DFT results

With TASK, we obtain for silicon diselenide [I$\bar{4}$2d] a calculated band gap of 3.48 eV. As measured, SiSe2 (phase not stated) has a band gap of 2.4 eV.
With SevenNet-l3i5 (machine-learned potential), we obtain for Hf$_{2}$Zr$_{2}$H$_{7}$O [Cmm2] (1:1 superlattice) a highest zone-centre vibration of the computed cell of 1456 cm⁻¹.
Calculations on KSnSb [P63mc] with PET-OMAD-S (machine-learned potential) yield a bulk modulus of 22 GPa.
Calculations on TiGaAl$_{2}$As$_{4}$ [P$\bar{4}$m2] with DFT-r2SCAN (remark: doubtful: it includes the strain energy of another functional's geometry) yield a formation energy of -0.50 eV per atom.
With revPBE, we obtain for a free-standing 2D crystal of indium monosulfide (two monolayers stacked with a 180° twist, sulfur above indium) an electron affinity of 4.59 eV.
Calculations on SiGeN$_{2}$O [Cm] (2:2 superlattice) with DFT-PBE yield a volume of 13.1 Å³ per atom.
Calculations on a free-standing 2D crystal of BiSbSe$_{3}$ (bilayer, 0° twist, Se atop Se) with DFT (LDA) yield an ionization energy of 5.71 eV.
Calculations on InSn [P3m1] (2:2 superlattice) with DFT-PBEsol yield a volume of 25.8 Å³ per atom.
Calculations on defect chalcopyrite mercury thiogallate with MACE-MPA-0 (machine-learned potential) yield a formation energy of -0.55 eV per atom.
Calculations on a free-standing 2D crystal of calcium chloride (parallel bilayer, Cl-on-Ca stacking) with HSE06@PBE yield a calculated band gap of 7.23 eV.
Calculations on a free-standing 2D crystal of MoSTe with PBE+D3(BJ) (remark: doubtful) yield an ionization energy of 4.46 eV.
With PET-OMat-S (machine-learned potential), we obtain for Co2PdPtNi2 [P3m1] (1 + 1 superlattice) a formation energy of 0.03 eV per atom.
Calculations on IrPtNi$_{2}$GeSi$_{3}$ [Pm] (2:2 superlattice) with DFT-PBEsol yield a density of states within about 0.4 eV of the Fermi level of 0.269 states/eV per atom.
With DFT-r2SCAN, we obtain for BaSrMn2O6 [P-3m1] (2 + 2 superlattice) (remark: not the ground state) a volume of 13.1 Å³ per atom.
With DFT-HSE06, we obtain for a free-standing 2D crystal of molybdenum disulfide (bilayer, parallel stacking, S above a hollow site) a calculated smallest direct gap of 2.317 eV.
Calculations on AlInMnNi [P4/mmm] (4:4 superlattice) with PET-OMat-S (machine-learned potential) yield a volume of 14.4 Å³ per atom.
Calculations on W$_{2}$TiRuIr$_{4}$ [Pmm2] (2:2 superlattice) with DFT-PBEsol yield a density of 18.46 g/cm³, a mean distance to the nearest neighbour of 2.682 Å, a lattice constant a of 2.753 Å, a lattice constant b of 17.63 Å, a lattice constant c of 4.765 Å and a mean distance from Ru to its 12 nearest neighbours of 2.717 Å.
Calculations on Al$_{2}$LaSbO$_{6}$ [P4/mmm] (2:2 superlattice) with DFT-r2SCAN yield an electron effective mass of 0.54 electron masses.
Calculations on ordered CoGe$_{0.5}$Si$_{0.5}$ [P2$_{1}$/m] with DFT-PBE yield a magnetic moment of 0.09 μB per atom.
With SevenNet-0 (machine-learned potential), we obtain for In$_{4}$AsPSb$_{2}$ [Pc] (2:2 superlattice) a shear modulus (Hill average) of 12.03 GPa, a Young's modulus (Hill average) of 32.67 GPa, a Poisson's ratio (Hill average) of 0.358, a Vickers hardness (empirical estimate) of 1.816 GPa, a longitudinal speed of sound in a polycrystal of 3.228 km/s and a transverse speed of sound in a polycrystal of 1.518 km/s.
Calculations on Cs$_{2}$SnCdI$_{6}$ [P4/m] with AM05 yield a hole mass (harmonic mean over directions) of 0.311 m_e.
With DFT (LDA), we obtain for a free-standing 2D crystal of GeSb$_{2}$Se$_{4}$ (bilayer, parallel stacking, Se above subsurface Se) (remark: doubtful) a work function of 4.61 eV.
Calculations on NiPdGe2 [Pmn21] (2 + 2 superlattice) with vdW-DF-cx yield a formation energy of -0.41 eV per atom.
With PET-OMat-S (machine-learned potential), we obtain for Hf$_{2}$CN [P4/nmm] (4:4 superlattice) a volume of 12.1 Å³ per atom.